Calculated properties

formula; space group; case; method; cell volume per atom [Å³ per atom]
Li2GaAlO4; C2/m; +3% biaxial strain in the (001) plane; LDA; 8.5